First-principles data

1. (111)-oriented L12 AuCu3 surface [Pm-3m], t_film = 4.3 Å: PET-MAD-S 1.6 (machine-learned potential) surface formation energy 1.33 J/m2
2. (11-20)-oriented B2NP surface [R3m], t_film = 7.2 Å: GGA-PBEsol EA 4.92 eV
3. Sc3AlInN5 [Imm2]: PET-MAD-S 1.6 (machine-learned potential) formation energy from the elements -1.54 eV/atom
4. PtCu3 [C2/m], (010) surface, 8.1 Å film: r2SCAN+rVV10 average DOS within approximately ±0.2 eV of the Fermi level 0.298 states/eV per atom
5. (10-10)-oriented Ni2Ge surface [P63/mmc], t_film = 3.5 Å: GGA-PBE vacuum work function 4.55 eV
6. ZrGeO4 [P4/nbm], neutral F interstitial, cell size N_atoms = 24: GGA-PBE (remark: doubtful: the moment doesn't fit the electron count, so bands are partly filled on this k-mesh) total spin moment per cell 0.875 μB, maximum local spin moment 0.071 μB
7. (110)-oriented cubic Na3Bi surface, t_film = 10.8 Å: r²SCAN surface formation energy 0.37 J/m2
8. bcc Cr: r²SCAN a 2.819 Å [experiment: a = 2.885 Å (annealed, X-ray diffraction)]
9. (010)-oriented monoclinic KO3Cl surface [P21/m], t_film = 5.6 Å: PBE0@PBE EA 0.69 eV
10. In4Ga2Se5S [Cm], 2D sheet, N = 2 layers: LDA electron effective mass 0.15 mₑ
11. NiFe [R-3m], (10-10) surface, 5.0 Å film: GGA-PBEsol vacuum work function 4.68 eV
12. Ta2Nb2C3 [R3m]: GGA-PBEsol average DOS within approximately ±0.4 eV of the Fermi level 0.360 states/eV per atom
13. Al3GaN4 [P63mc]: PET-MAD-S 1.6+D3(BJ) (machine-learned potential) formation energy from the elements -1.45 eV/atom
14. AlGaN2 [P3m1], Pb substituting for Ga, 1 in 9: r²SCAN total spin moment per cell 0.999 μB, maximum local spin moment 0.205 μB
15. Sn5SiGe6 [P3m1], neutral Ge vacancy defect (site 4 of 6), cell size N_atoms = 36: GGA-PBEsol mean outward relaxation of the nearest neighbours around the defect -0.512 Å, maximum atomic displacement in the host lattice 0.715 Å
16. SnSiGe2 [I-42d], (110) surface, 6.3 Å film, hydrogen-capped: GGA-PBE calculated lowest direct bandgap 1.452 eV
17. HfZr3N4 [Pm-3m]: SevenNet-l3i5 (machine-learned potential) formation energy from the elements -1.74 eV/atom
18. AlGaPAs [I212121]: GGA-PBE crystal density 3.788 g cm⁻³, average nearest-neighbor distance 2.417 Å, a 5.619 Å, unit cell dimension b 5.619 Å, c lattice constant 11.25 Å, Al–neighbour distance averaged over the 4 closest atoms 2.430 Å
19. Cu2InGaSe4 [I-4], Mg dopant on a Cu site (site 1 of 2), 1 of 8 replaced: GGA-PBEsol a 5.713 Å, c lattice constant 11.43 Å, average bond length at the dopant site (4 nearest neighbors) 2.570 Å, atomic volume change ΔΩ/Ω0 2.695 %
20. CsKPbO3 [P21/m]: PBE+D3 (remark: doubtful: it includes the strain energy of another functional's geometry) formation energy referenced to the Cmcm phases of Cs2PbO3 and K2PbO3 -20.46 meV per atom
21. HfZr3Au6In6 [Fmm2], neutral In vacancy defect (next to 6 Au, 1 Hf, 2 In and 3 Zr), cell size N_atoms = 32: GGA-PBE average DOS within approximately ±0.4 eV of the Fermi level 0.688 states/eV per atom
22. CsLiH4SO5 [Cm], neutral O vacancy defect (site 1 of 4), cell size N_atoms = 24: HSE06@PBE calculated largest eigenvalue gap in the neighborhood of the Fermi level 5.665 eV, calculated energy of the lowest unoccupied state relative to the highest occupied state 5.665 eV
23. Ca2PbF6 [P-3m1]: RPBE harmonic mean of the directional hole effective masses 5.186 mₑ
24. (0001)-oriented MoPb2 surface [P6422], t_film = 10.1 Å: HSE calculated bandgap 0.00 eV